At the PBEsol, with HSE06's band energies level, Ir$_{2}$CaP$_{2}$ in P3$_{2}$21 (remark: not converged) shows a hole mobility in the basal plane, where the crystal is tetragonal, trigonal or hexagonal of 43 cm²/(V s) and an ambipolar mobility of 55 cm²/(V s).